compound, space group, case, theory, work function φ [eV]
Hf2CuGe4, Cmcm, (171) surface, r2SCAN, 4.5